Ag3Ni2Co3 (space group Cmmm) was studied in LDA, where its electronic density of states near the Fermi level (within about 0.4 eV) equals 1.270 states/eV per atom, its spin polarization near E_F equals -74.06 %, its maximum local spin moment equals 1.737 Bohr magnetons, its magnetocrystalline anisotropy energy (positive for an easy axis) equals 0.002 meV/atom, its magneto-crystalline anisotropy energy (MAE) per volume (positive values favour an easy axis) equals 0.026 MJ/m³ and its orbital contribution to the magnetic moment of the most magnetic element equals 0.121 Bohr magnetons.
A substitutional selenium impurity at the phosphorus site (next to 3 Fe and 6 Ti) in FeTiP (space group P-62m) (1 in 9) was studied in HSE06, where its electronic density of states near the Fermi level (within about 0.4 eV) equals 0.331 states/eV per atom.